When a surface Mg atom (bonded to 5 O, and to F of the adsorbate; 0.3 Å above the adsorbate-free surface's top heavy atom) beside reacted XeF2 (split into Xe (with no bond to the surface) and 2 × F (on Mg)) on clean (100)-oriented MgO surface (surface concentration Γ = 0.71 nm⁻²) is calculated with PBEsol ΔSCF on r2SCAN+rVV10 geometries (remark: its lab check passed, but had no case like this; its calibration, in a metal, may not carry over; other products may be lower), the Mg 2p3/2 core ionization energy (relative to the vacuum level of the surface with no adsorbate, calibrated using one experimental peak) is 53.75 eV.